Relaxed structures from a DFT study of CF3CHO adsorbed on Ir(111) precovered with 3.9 N per nm²

They can include metastable forms and reference structures, such as a clean host or a free molecule. Learned potentials proposed many of the starting structures, and made any amorphous part.

A slab (C2F3HIr96N4O), relaxed in rev-vdW-DF2 with the first 64 atoms held:
107
Lattice="10.9144 0 0 -5.4572 9.4522 0 0 0 30" pbc="T T F"
Ir 1.364 0.788 6
Ir 4.093 0.788 6
Ir 6.822 0.788 6
Ir 9.55 0.788 6
Ir 0 3.151 6
Ir 2.729 3.151 6
Ir 5.457 3.151 6
Ir 8.186 3.151 6
Ir -1.364 5.514 6
Ir 1.364 5.514 6
Ir 4.093 5.514 6
Ir 6.822 5.514 6
Ir -2.729 7.877 6
Ir 0 7.877 6
Ir 2.729 7.877 6
Ir 5.457 7.877 6
Ir 0 0 8.228
Ir 2.729 0 8.228
Ir 5.457 0 8.228
Ir 8.186 0 8.228
Ir -1.364 2.363 8.228
Ir 1.364 2.363 8.228
Ir 4.093 2.363 8.228
Ir 6.822 2.363 8.228
Ir -2.729 4.726 8.228
Ir 0 4.726 8.228
Ir 2.729 4.726 8.228
Ir 5.457 4.726 8.228
Ir -4.093 7.089 8.228
Ir -1.364 7.089 8.228
Ir 1.364 7.089 8.228
Ir 4.093 7.089 8.228
Ir 0 1.575 10.456
Ir 2.729 1.575 10.456
Ir 5.457 1.575 10.456
Ir 8.186 1.575 10.456
Ir -1.364 3.938 10.456
Ir 1.364 3.938 10.456
Ir 4.093 3.938 10.456
Ir 6.822 3.938 10.456
Ir -2.729 6.301 10.456
Ir 0 6.301 10.456
Ir 2.729 6.301 10.456
Ir 5.457 6.301 10.456
Ir -4.093 8.665 10.456
Ir -1.364 8.665 10.456
Ir 1.364 8.665 10.456
Ir 4.093 8.665 10.456
Ir 1.364 0.788 12.684
Ir 4.093 0.788 12.684
Ir 6.822 0.788 12.684
Ir 9.55 0.788 12.684
Ir 0 3.151 12.684
Ir 2.729 3.151 12.684
Ir 5.457 3.151 12.684
Ir 8.186 3.151 12.684
Ir -1.364 5.514 12.684
Ir 1.364 5.514 12.684
Ir 4.093 5.514 12.684
Ir 6.822 5.514 12.684
Ir -2.729 7.877 12.684
Ir 0 7.877 12.684
Ir 2.729 7.877 12.684
Ir 5.457 7.877 12.684
Ir 5.464 0.004 14.891
Ir 8.194 0.001 14.853
Ir -1.354 2.353 14.924
Ir 1.372 2.368 14.893
Ir 4.101 2.365 14.858
Ir 6.823 2.365 14.914
Ir -2.724 4.737 14.94
Ir 0 4.719 14.851
Ir 2.737 4.705 14.92
Ir 5.459 4.717 14.872
Ir -1.373 7.064 14.897
Ir 1.372 7.086 14.908
Ir 4.093 7.088 14.893
Ir 6.821 7.079 14.901
Ir -2.728 9.445 14.919
Ir 5.462 9.44 14.889
Ir -1.304 8.632 17.046
Ir 0.054 1.535 17.068
Ir 5.458 1.534 17.142
Ir 1.375 3.921 17.135
Ir 0.019 6.348 17.148
Ir 2.742 6.293 17.052
Ir 5.444 6.343 17.124
Ir -2.716 6.363 17.139
Ir 2.678 1.534 17.156
Ir 8.193 1.612 17.153
Ir -1.396 3.894 17.161
Ir 4.053 3.946 17.233
Ir 6.888 3.924 17.163
Ir 1.336 8.642 17.156
Ir 4.157 8.644 17.15
Ir -4.091 8.656 17.219
N 2.752 9.432 18.248
N 4.082 2.236 18.297
N -0.005 4.733 18.255
N 5.559 4.777 18.267
O -3.038 6.731 19.082
C -3.512 8.025 19.19
H -2.7 8.727 19.477
F 5.261 7.344 20.101
C -4.577 8.142 20.288
F -5.016 9.421 20.387
F -4.036 7.805 21.484

A slab (C2F3HIr96N4O), relaxed in rev-vdW-DF2 with the first 64 atoms held:
107
Lattice="10.9144 0 0 -5.4572 9.4522 0 0 0 30" pbc="T T F"
Ir 1.364 0.788 6
Ir 4.093 0.788 6
Ir 6.822 0.788 6
Ir 9.55 0.788 6
Ir 0 3.151 6
Ir 2.729 3.151 6
Ir 5.457 3.151 6
Ir 8.186 3.151 6
Ir -1.364 5.514 6
Ir 1.364 5.514 6
Ir 4.093 5.514 6
Ir 6.822 5.514 6
Ir -2.729 7.877 6
Ir 0 7.877 6
Ir 2.729 7.877 6
Ir 5.457 7.877 6
Ir 0 0 8.228
Ir 2.729 0 8.228
Ir 5.457 0 8.228
Ir 8.186 0 8.228
Ir -1.364 2.363 8.228
Ir 1.364 2.363 8.228
Ir 4.093 2.363 8.228
Ir 6.822 2.363 8.228
Ir -2.729 4.726 8.228
Ir 0 4.726 8.228
Ir 2.729 4.726 8.228
Ir 5.457 4.726 8.228
Ir -4.093 7.089 8.228
Ir -1.364 7.089 8.228
Ir 1.364 7.089 8.228
Ir 4.093 7.089 8.228
Ir 0 1.575 10.456
Ir 2.729 1.575 10.456
Ir 5.457 1.575 10.456
Ir 8.186 1.575 10.456
Ir -1.364 3.938 10.456
Ir 1.364 3.938 10.456
Ir 4.093 3.938 10.456
Ir 6.822 3.938 10.456
Ir -2.729 6.301 10.456
Ir 0 6.301 10.456
Ir 2.729 6.301 10.456
Ir 5.457 6.301 10.456
Ir -4.093 8.665 10.456
Ir -1.364 8.665 10.456
Ir 1.364 8.665 10.456
Ir 4.093 8.665 10.456
Ir 1.364 0.788 12.684
Ir 4.093 0.788 12.684
Ir 6.822 0.788 12.684
Ir 9.55 0.788 12.684
Ir 0 3.151 12.684
Ir 2.729 3.151 12.684
Ir 5.457 3.151 12.684
Ir 8.186 3.151 12.684
Ir -1.364 5.514 12.684
Ir 1.364 5.514 12.684
Ir 4.093 5.514 12.684
Ir 6.822 5.514 12.684
Ir -2.729 7.877 12.684
Ir 0 7.877 12.684
Ir 2.729 7.877 12.684
Ir 5.457 7.877 12.684
Ir 8.189 0 14.845
Ir 4.094 2.362 14.842
Ir 0.001 4.723 14.845
Ir -4.091 7.089 14.842
Ir 5.467 0.005 14.897
Ir -1.344 2.351 14.938
Ir 1.369 2.362 14.919
Ir 6.818 2.354 14.891
Ir -2.723 4.734 14.891
Ir 2.727 4.715 14.894
Ir 5.469 4.719 14.926
Ir -1.364 7.079 14.897
Ir 1.375 7.083 14.93
Ir 4.102 7.096 14.894
Ir -5.454 9.449 14.919
Ir -2.715 9.444 14.927
Ir 5.466 1.571 17.135
Ir 8.166 1.623 17.148
Ir -1.416 3.931 17.148
Ir 1.38 3.947 17.127
Ir 6.87 3.911 17.07
Ir -2.72 6.296 17.134
Ir 2.782 6.271 17.072
Ir -1.31 8.633 17.074
Ir 4.093 8.646 17.127
Ir 2.703 1.548 17.154
Ir 0.038 1.554 17.161
Ir 4.091 3.986 17.167
Ir -0.001 6.347 17.173
Ir 5.415 6.28 17.166
Ir 1.324 8.643 17.173
Ir -4.082 8.701 17.154
N 8.201 0.007 18.268
N 4.094 2.363 18.267
N 0.002 4.709 18.268
N -4.092 7.088 18.267
O 0.066 1.543 19.297
H 9.245 2.538 19.778
C -0.748 2.014 20.09
C -0.499 1.883 21.593
F 0.631 1.231 21.875
F -0.443 3.123 22.132
F 9.373 1.227 22.151

A slab (C2F3HIr96N4O), relaxed in rev-vdW-DF2 with the first 64 atoms held:
107
Lattice="10.9144 0 0 -5.4572 9.4522 0 0 0 30" pbc="T T F"
Ir 1.364 0.788 6
Ir 4.093 0.788 6
Ir 6.822 0.788 6
Ir 9.55 0.788 6
Ir 0 3.151 6
Ir 2.729 3.151 6
Ir 5.457 3.151 6
Ir 8.186 3.151 6
Ir -1.364 5.514 6
Ir 1.364 5.514 6
Ir 4.093 5.514 6
Ir 6.822 5.514 6
Ir -2.729 7.877 6
Ir 0 7.877 6
Ir 2.729 7.877 6
Ir 5.457 7.877 6
Ir 0 0 8.228
Ir 2.729 0 8.228
Ir 5.457 0 8.228
Ir 8.186 0 8.228
Ir -1.364 2.363 8.228
Ir 1.364 2.363 8.228
Ir 4.093 2.363 8.228
Ir 6.822 2.363 8.228
Ir -2.729 4.726 8.228
Ir 0 4.726 8.228
Ir 2.729 4.726 8.228
Ir 5.457 4.726 8.228
Ir -4.093 7.089 8.228
Ir -1.364 7.089 8.228
Ir 1.364 7.089 8.228
Ir 4.093 7.089 8.228
Ir 0 1.575 10.456
Ir 2.729 1.575 10.456
Ir 5.457 1.575 10.456
Ir 8.186 1.575 10.456
Ir -1.364 3.938 10.456
Ir 1.364 3.938 10.456
Ir 4.093 3.938 10.456
Ir 6.822 3.938 10.456
Ir -2.729 6.301 10.456
Ir 0 6.301 10.456
Ir 2.729 6.301 10.456
Ir 5.457 6.301 10.456
Ir -4.093 8.665 10.456
Ir -1.364 8.665 10.456
Ir 1.364 8.665 10.456
Ir 4.093 8.665 10.456
Ir 1.364 0.788 12.684
Ir 4.093 0.788 12.684
Ir 6.822 0.788 12.684
Ir 9.55 0.788 12.684
Ir 0 3.151 12.684
Ir 2.729 3.151 12.684
Ir 5.457 3.151 12.684
Ir 8.186 3.151 12.684
Ir -1.364 5.514 12.684
Ir 1.364 5.514 12.684
Ir 4.093 5.514 12.684
Ir 6.822 5.514 12.684
Ir -2.729 7.877 12.684
Ir 0 7.877 12.684
Ir 2.729 7.877 12.684
Ir 5.457 7.877 12.684
Ir 8.183 4.728 14.848
Ir 0.003 0.002 14.91
Ir 2.735 0.001 14.855
Ir 5.455 0.003 14.86
Ir 6.845 2.349 14.95
Ir -1.368 2.372 14.869
Ir 4.095 2.351 14.92
Ir 0.008 4.732 14.903
Ir 2.733 4.722 14.855
Ir 5.455 4.728 14.914
Ir -4.08 7.089 14.894
Ir -1.365 7.103 14.924
Ir 1.372 7.089 14.893
Ir 4.095 7.083 14.888
Ir 2.73 9.443 14.894
Ir 1.352 2.347 14.953
Ir -0.05 1.635 17.123
Ir 8.243 1.582 17.093
Ir -1.314 3.957 17.134
Ir -2.724 6.322 17.132
Ir 0.022 6.312 17.053
Ir 5.468 6.35 17.064
Ir -4.127 8.633 17.144
Ir 1.411 8.636 17.136
Ir 2.713 1.593 17.151
Ir 5.504 1.629 17.173
Ir 1.338 3.919 17.163
Ir 4.135 3.915 17.16
Ir 6.774 3.924 17.162
Ir 2.747 6.357 17.155
Ir -1.336 8.623 17.22
Ir 4.112 8.626 17.187
N 2.653 0.042 18.276
N 5.582 0.056 18.307
N -2.722 4.724 18.254
N 2.737 4.74 18.259
O 9.415 1.345 18.87
C 3.904 9.408 19.134
H 2.9 9.142 19.508
F 0.623 0.167 20.153
F 5.049 7.693 20.325
C 4.872 9.034 20.261
F 4.345 9.428 21.45

A slab (C2F3HIr96N4O), relaxed in rev-vdW-DF2 with the first 64 atoms held:
107
Lattice="10.9144 0 0 -5.4572 9.4522 0 0 0 30" pbc="T T F"
Ir 1.364 0.788 6
Ir 4.093 0.788 6
Ir 6.822 0.788 6
Ir 9.55 0.788 6
Ir 0 3.151 6
Ir 2.729 3.151 6
Ir 5.457 3.151 6
Ir 8.186 3.151 6
Ir -1.364 5.514 6
Ir 1.364 5.514 6
Ir 4.093 5.514 6
Ir 6.822 5.514 6
Ir -2.729 7.877 6
Ir 0 7.877 6
Ir 2.729 7.877 6
Ir 5.457 7.877 6
Ir 0 0 8.228
Ir 2.729 0 8.228
Ir 5.457 0 8.228
Ir 8.186 0 8.228
Ir -1.364 2.363 8.228
Ir 1.364 2.363 8.228
Ir 4.093 2.363 8.228
Ir 6.822 2.363 8.228
Ir -2.729 4.726 8.228
Ir 0 4.726 8.228
Ir 2.729 4.726 8.228
Ir 5.457 4.726 8.228
Ir -4.093 7.089 8.228
Ir -1.364 7.089 8.228
Ir 1.364 7.089 8.228
Ir 4.093 7.089 8.228
Ir 0 1.575 10.456
Ir 2.729 1.575 10.456
Ir 5.457 1.575 10.456
Ir 8.186 1.575 10.456
Ir -1.364 3.938 10.456
Ir 1.364 3.938 10.456
Ir 4.093 3.938 10.456
Ir 6.822 3.938 10.456
Ir -2.729 6.301 10.456
Ir 0 6.301 10.456
Ir 2.729 6.301 10.456
Ir 5.457 6.301 10.456
Ir -4.093 8.665 10.456
Ir -1.364 8.665 10.456
Ir 1.364 8.665 10.456
Ir 4.093 8.665 10.456
Ir 1.364 0.788 12.684
Ir 4.093 0.788 12.684
Ir 6.822 0.788 12.684
Ir 9.55 0.788 12.684
Ir 0 3.151 12.684
Ir 2.729 3.151 12.684
Ir 5.457 3.151 12.684
Ir 8.186 3.151 12.684
Ir -1.364 5.514 12.684
Ir 1.364 5.514 12.684
Ir 4.093 5.514 12.684
Ir 6.822 5.514 12.684
Ir -2.729 7.877 12.684
Ir 0 7.877 12.684
Ir 2.729 7.877 12.684
Ir 5.457 7.877 12.684
Ir 5.461 4.727 14.84
Ir 1.361 7.085 14.845
Ir 0.018 0.013 14.918
Ir -1.354 2.366 14.863
Ir 1.361 2.357 14.853
Ir 4.101 2.369 14.916
Ir 6.833 2.374 14.904
Ir -2.724 4.74 14.938
Ir 0.01 4.709 14.928
Ir 2.73 4.722 14.914
Ir -4.086 7.077 14.908
Ir -1.366 7.077 14.913
Ir 4.086 7.083 14.891
Ir 0.008 9.439 14.871
Ir 2.749 9.449 14.921
Ir -2.75 9.451 14.895
Ir -1.351 8.706 17.036
Ir 2.811 1.539 17.146
Ir 5.482 1.505 17.079
Ir 1.409 3.928 17.145
Ir 4.091 3.919 17.141
Ir 6.84 3.922 17.127
Ir 2.74 6.294 17.129
Ir 5.43 6.346 17.129
Ir 4.148 8.647 17.064
Ir 0.015 1.515 17.236
Ir 8.145 1.554 17.16
Ir -1.388 3.982 17.172
Ir -2.664 6.337 17.179
Ir -0.026 6.265 17.154
Ir -4.078 8.608 17.194
Ir 1.379 8.713 17.162
N 5.479 4.738 18.234
N 1.487 2.376 18.297
N 9.474 2.406 18.293
N 1.366 7.087 18.253
O -3.055 6.725 19.11
C -3.545 8.015 19.185
H -2.746 8.734 19.477
F 5.201 7.353 20.048
C -4.627 8.134 20.265
F -5.053 9.415 20.368
F -4.116 7.775 21.466

A slab (C2F3HIr96N4O), relaxed in rev-vdW-DF2 with the first 64 atoms held:
107
Lattice="10.9144 0 0 -5.4572 9.4522 0 0 0 30" pbc="T T F"
Ir 1.364 0.788 6
Ir 4.093 0.788 6
Ir 6.822 0.788 6
Ir 9.55 0.788 6
Ir 0 3.151 6
Ir 2.729 3.151 6
Ir 5.457 3.151 6
Ir 8.186 3.151 6
Ir -1.364 5.514 6
Ir 1.364 5.514 6
Ir 4.093 5.514 6
Ir 6.822 5.514 6
Ir -2.729 7.877 6
Ir 0 7.877 6
Ir 2.729 7.877 6
Ir 5.457 7.877 6
Ir 0 0 8.228
Ir 2.729 0 8.228
Ir 5.457 0 8.228
Ir 8.186 0 8.228
Ir -1.364 2.363 8.228
Ir 1.364 2.363 8.228
Ir 4.093 2.363 8.228
Ir 6.822 2.363 8.228
Ir -2.729 4.726 8.228
Ir 0 4.726 8.228
Ir 2.729 4.726 8.228
Ir 5.457 4.726 8.228
Ir -4.093 7.089 8.228
Ir -1.364 7.089 8.228
Ir 1.364 7.089 8.228
Ir 4.093 7.089 8.228
Ir 0 1.575 10.456
Ir 2.729 1.575 10.456
Ir 5.457 1.575 10.456
Ir 8.186 1.575 10.456
Ir -1.364 3.938 10.456
Ir 1.364 3.938 10.456
Ir 4.093 3.938 10.456
Ir 6.822 3.938 10.456
Ir -2.729 6.301 10.456
Ir 0 6.301 10.456
Ir 2.729 6.301 10.456
Ir 5.457 6.301 10.456
Ir -4.093 8.665 10.456
Ir -1.364 8.665 10.456
Ir 1.364 8.665 10.456
Ir 4.093 8.665 10.456
Ir 1.364 0.788 12.684
Ir 4.093 0.788 12.684
Ir 6.822 0.788 12.684
Ir 9.55 0.788 12.684
Ir 0 3.151 12.684
Ir 2.729 3.151 12.684
Ir 5.457 3.151 12.684
Ir 8.186 3.151 12.684
Ir -1.364 5.514 12.684
Ir 1.364 5.514 12.684
Ir 4.093 5.514 12.684
Ir 6.822 5.514 12.684
Ir -2.729 7.877 12.684
Ir 0 7.877 12.684
Ir 2.729 7.877 12.684
Ir 5.457 7.877 12.684
Ir -2.729 4.724 14.846
Ir 0.001 0.002 14.907
Ir 2.734 0.007 14.901
Ir 5.46 0.003 14.85
Ir -1.362 2.374 14.889
Ir 1.352 2.357 14.897
Ir 4.098 2.363 14.914
Ir 0.014 4.719 14.913
Ir 2.732 4.717 14.868
Ir 5.46 4.718 14.911
Ir -4.085 7.082 14.874
Ir -1.356 7.09 14.916
Ir 1.37 7.087 14.896
Ir 4.091 7.082 14.887
Ir 2.729 9.446 14.89
Ir 6.851 2.344 14.961
Ir 2.74 1.541 17.141
Ir 8.245 1.569 17.113
Ir -1.348 3.965 17.113
Ir 0.028 6.3 17.055
Ir 5.475 6.346 17.054
Ir 2.755 6.377 17.149
Ir -4.064 8.602 17.065
Ir 1.393 8.642 17.13
Ir -0.035 1.57 17.177
Ir 5.461 1.625 17.16
Ir 6.787 3.916 17.162
Ir 1.347 3.974 17.233
Ir 4.166 3.952 17.173
Ir -2.718 6.356 17.161
Ir 4.109 8.634 17.163
Ir -1.399 8.651 17.165
N 1.429 2.291 18.307
N -2.725 4.736 18.26
N 2.841 4.812 18.295
N 0.02 9.448 18.26
O 9.374 1.285 18.917
C 3.913 9.342 19.132
H 2.936 9.03 19.542
F -4.68 9.232 19.856
C 4.949 8.923 20.175
F 4.886 7.585 20.37
F 10.147 0.073 21.359
